DFT results

r²SCAN gives B on Ga's site next to interstitial N in wurtzite GaN [P63mc] (charge 0, Cs symmetry, local vibrational mode: the 7th highest of 10, in a phonon gap) a share of the mode's kinetic energy (on the defect's N) of 0.26, a share of the mode's kinetic energy (on an N 1.66 Å from the defect's B) of 0.23, a share of the mode's kinetic energy (on an N 1.36 Å from the defect's N) of 0.12, a share of the mode's kinetic energy (on the defect's B) of 0.08, a share of the mode's kinetic energy (on an N 1.64 Å from the defect's B, the higher in share of 2 such) of 0.06 and a share of the mode's kinetic energy (on an N 1.64 Å from the defect's B, the lower in share of 2 such) of 0.05.

r²SCAN gives interstitial C next to interstitial O in 4H-SiC [P63mc] (4H polytype, charge -2, C1 symmetry, local vibrational mode: the 4th highest of 4 found about its light atoms, in a phonon gap) a share of the mode's kinetic energy (on a C 1.47 Å from the defect's C) of 0.18, a share of the mode's kinetic energy (on a Si 1.87 Å from the defect's O) of 0.16, a share of the mode's kinetic energy (on a Si 1.87 Å from the defect's C) of 0.11, a share of the mode's kinetic energy (on a nearby C) of 0.10, a share of the mode's kinetic energy (on the defect's C) of 0.08 and a share of the mode's kinetic energy (on the defect's O) of 0.04.

r²SCAN predicts that Hf on La's site next to interstitial O in hexagonal La2O3 [P-3m1] (charge -1, C3 but nearly C3v symmetry, local vibrational mode: the highest of 4, an asymmetric Hf-O-O stretch) (remark: the structure may be metastable in r2SCAN) has a share of the mode's kinetic energy (on the defect's O) of 0.67, a share of the mode's kinetic energy (on an O 2.43 Å from the defect's O) of 0.11, a share of the mode's kinetic energy (on an O 2.98 Å from the defect's O) of 0.05, a share of the mode's kinetic energy (on an O 2.99 Å from the defect's O) of 0.05, a share of the mode's kinetic energy (on an O 3.02 Å from the defect's O) of 0.05 and an angle of the motion from the c axis (for the defect's O) of 0 degrees.

r²SCAN gives P on the Te site next to a H interstitial defect in sphalerite zinc telluride (charge 0, C3v symmetry, local vibrational mode: the 3rd highest of 7 found about its light atoms, 2-fold degenerate) (remark: the defect has a further local mode, which wasn't calculated) a share of the mode's kinetic energy (on the defect's P) of 0.73, a share of the mode's kinetic energy (on a Zn 2.35 Å from the defect's P, the highest in share of 3 such) of 0.07, a share of the mode's kinetic energy (on a Zn 2.35 Å from the defect's P, the 2nd highest in share of 3 such) of 0.07, a share of the mode's kinetic energy (on the defect's H) of 0.07 and a share of the mode's kinetic energy (on a Zn 2.35 Å from the defect's P, the 3rd highest in share of 3 such) of 0.07.

r²SCAN predicts that a P-on-In antisite defect next to a P-on-In antisite defect in zincblende indium phosphide [F-43m, #216] (charge 0, C1 symmetry, local vibrational mode: the 12th highest of 15 found about its light atoms, shared by the defect's P and P, in a phonon gap) (remark: further local modes may be missing) has a share of the mode's kinetic energy (on the defect's P with the shorter distance to its nearest P) of 0.49, a share of the mode's kinetic energy (on the defect's P with the longer distance to its nearest P) of 0.10, a share of the mode's kinetic energy (on a P 2.22 Å from the defect's P) of 0.08, a share of the mode's kinetic energy (on a nearby In) of 0.05, a share of the mode's kinetic energy (on a P 2.19 Å from the defect's P) of 0.04 and a share of the mode's kinetic energy (on a P 2.29 Å from the defect's P) of 0.04.

r²SCAN gives Zr on the Y site next to a H interstitial defect in bixbyite yttria (charge 0, C1 symmetry, local vibrational mode: the highest of 3) a share of the mode's kinetic energy (on the defect's H) of 0.98 and an angle of the motion from a ⟨110⟩ direction (for the defect's H) of 10 degrees.

r²SCAN predicts that Be on the Al site next to O on the As site in zincblende aluminum arsenide (charge 0, C3v symmetry, local vibrational mode: the 4th highest of 7, mostly of atoms other than the defect's O and Be, 2-fold degenerate, in a phonon gap) has a share of the mode's kinetic energy (on an Al 1.93 Å from the defect's O, the highest in share of 3 such) of 0.15, a share of the mode's kinetic energy (on an Al 1.93 Å from the defect's O, the 2nd highest in share of 3 such) of 0.15, a share of the mode's kinetic energy (on an Al 1.93 Å from the defect's O, the 3rd highest in share of 3 such) of 0.13, a share of the mode's kinetic energy (on a nearby Al, the higher in share of 2 such) of 0.05 and a share of the mode's kinetic energy (on a nearby Al, the lower in share of 2 such) of 0.04.

r²SCAN predicts that B on the Mg site next to B on the Mg site in periclase (magnesium oxide) (charge +2, Ci symmetry, local vibrational mode: the 4th highest of 8, shared by the defect's B and B) has a share of the mode's kinetic energy (on one of the defect's two B) of 0.38, a share of the mode's kinetic energy (on the other of the defect's two B) of 0.36, a share of the mode's kinetic energy (on an O 1.41 Å from the defect's B, the higher in share of 2 such) of 0.05, a share of the mode's kinetic energy (on an O 1.41 Å from the defect's B, the lower in share of 2 such) of 0.05, a share of the mode's kinetic energy (on an O 1.42 Å from the defect's B, the higher in share of 2 such) of 0.05 and a share of the mode's kinetic energy (on an O 1.42 Å from the defect's B, the lower in share of 2 such) of 0.05.

r²SCAN gives N on the O site next to Y on the Hf site in HZO (HfZrO4) [Pc, #7] (polar orthorhombic phase, Hf and Zr in alternate (001) planes, charge +3, at a 3-fold site of O, C1 symmetry, local vibrational mode: the 2nd highest of 2, mainly a stretch of O-N) a share of the mode's kinetic energy (on the defect's N) of 0.62, a share of the mode's kinetic energy (on an O 1.36 Å from the defect's N) of 0.28 and a share of the mode's kinetic energy (on an O 1.34 Å from the defect's N) of 0.07.